First-principles data

| Compound | Symmetry | Case | Method | Remark | Theoretical strength in shear τth (first local maximum of the Cauchy stress) [GPa] |
|---|---|---|---|---|---|
| Co | Fm-3m | under (111)[1-10] shear, all other stress components relaxed | r²SCAN | the same calculation in PBEsol missed its lab check | 5.67 |